Simulation summary

NaBC (No. 194), (0001) plane strained biaxially by +1.5%
functional: GGA-PBEsol
remark: doubtful
static εr: 12.1